Calculated properties

## (11-20) Ta2NbCN2 surface (P3m1), 5.9 Å thick film
GGA-PBEsol results
work function φ: 4.34 eV

## Ba2Mg6In (C2/m), (100) surface, 21.2 Å film
GGA-PBEsol results
surface energy per unit area: 0.53 J m⁻²

## (010) Ca2ScBiO6 surface (P2_1/c), 8.6 Å thick film
GGA-PBEsol results
EA: 4.96 eV

## (010) ScInN2 surface (Pmc2_1), 18.3 Å thick film
r²SCAN results
E_vac − E_VBM: 5.31 eV

## Ga2Al2PAs3 (Cm), oxygen substituting for arsenic (site 4 of 4), 1 out of 12
r²SCAN results
remark: doubtful: the moment doesn't fit the electron count, so bands are partly filled on this k-mesh
net magnetic moment of the simulation cell (spin only): 0.889 μB
highest spin magnetic moment among all atomic sites: 0.157 μB

## In3PSb2 (Cm)
GGA-PBEsol results
lowest zone-center optical phonon frequency (negative if imaginary): 35.98 cm-1

## (10-10) AuIn surface (P6_3/mmc), 14.9 Å thick film
HISS+SOC results
calculated bandgap: 0.00 eV
expt.: bulk AuIn (phase not stated): band gap = 0 eV (a metal, no gap)

## (100) GeSc2Te4 surface (I-4m2), 5.8 Å thick film
HSE06 results
EA: 3.90 eV

## Rb2CaZn2S4 (C2/m)
HSE06 results
shear modulus (VRH average): 18.29 GPa
VRH Young's modulus: 45.75 GPa
Poisson's ratio (Voigt–Reuss–Hill average): 0.251
longitudinal acoustic velocity (polycrystalline average): 4.017 km/s
v_t (polycrystal): 2.318 km/s
Debye temperature from elastic constants: 260.4 K

## cubic ZnSe, phosphorus substituting for zinc, 1 out of 16
r²SCAN results
lattice constant a: 5.696 Å
mean dopant–neighbour distance over the 4 closest atoms: 2.616 Å
atomic volume change ΔΩ/Ω_0: 1.619 %

## TiPtO4 (I4_1md)
BEEF-vdW results
remark: doubtful: it includes the strain energy of another functional's geometry
ΔH_f: -1.74 eV/atom

## Sr2TaNb4CO8 (Fmm2), middle pair
GGA-PBEsol results
density of states within about 0.4 eV of the Fermi energy: 0.206 states/eV per atom

## TiPt12Sn3 (P4/mmm), zinc substituting for tin (site 1 of 2), 1 out of 6
r²SCAN results
lattice constant a: 3.981 Å
length of lattice vector c: 15.95 Å
mean dopant–neighbour distance over the 12 closest atoms: 2.796 Å
atomic volume change ΔΩ/Ω_0: -1.238 %

## Mn2CrGeS6 (R3), neutral lithium interstitial defect, 30-atom simulation cell
MS-B86bl results
density of states within about 0.4 eV of the Fermi energy: 0.291 states/eV per atom
degree of spin polarisation around E_F: 60.79 %
net magnetic moment of the simulation cell (spin only): 31.51 μB
highest spin magnetic moment among all atomic sites: 4.018 μB

## (100) Ca2CuO3 surface (Immm), 9.7 Å thick film
HSEsol results
remark: doubtful: it includes the strain energy of another functional's geometry
surface energy per unit area: 1.54 J m⁻²

## VPt3Se5Te3 (P3m1), antimony substituting for tellurium (site 2 of 3), 1 out of 9
rVV10 results
substitutional energy: 0.09 eV

## (11-20) InGaPSb surface (P3m1), 6.3 Å thick film
r²SCAN+D3(BJ) results
E_vac − E_VBM: 5.10 eV

## Sn2Ge3 (C2/m), P substituting for Ge (site 2 of 3), 1 in 18
HSE06 results
density of states within about 0.4 eV of the Fermi energy: 0.132 states/eV per atom

## Sc6SiS5 (C2/m)
r²SCAN results
lattice constant a: 6.437 Å
length of lattice vector b: 11.17 Å
length of lattice vector c: 6.450 Å
mass per unit volume: 3.480 g cm⁻³
⟨d_NN⟩: 2.605 Å
conventional-cell β: 109.4 degrees

## ScZrTi2P2 (I4mm), boron substituting for phosphorus (next to 4 Sc, 4 Ti and 1 Zr), 1 out of 10
HSE06 results
substitutional energy: 3.25 eV

## rock salt NbC, chromium substituting for niobium, 1 out of 16
r²SCAN+rVV10 results
density of states within about 0.4 eV of the Fermi energy: 0.367 states/eV per atom
degree of spin polarisation around E_F: 4.91 %
highest spin magnetic moment among all atomic sites: 2.313 μB

## NaHgBiF6 (P3), neutral H interstitial, 27-atom cell
LDA results
net magnetic moment of the simulation cell (spin only): 1 μB
highest spin magnetic moment among all atomic sites: 0.654 μB

## (100) NbW4 surface (C2/m), 19.4 Å thick film
BEEF-vdW results
density of states within about 0.2 eV of the Fermi energy: 0.536 states/eV per atom

## BeP2 (P2_1/c)
PET-OMAD-S (machine-learned potential) results
ΔH_f: -0.33 eV/atom